Calculated properties

K4BeP2 (R-3m, no. 166) was studied in HSE06, where its calculated electronic band gap equals 1.89 eV.
Cs3GaF6 (Fm-3m, no. 225) was studied in HSE06, where its calculated electronic band gap equals 8.12 eV.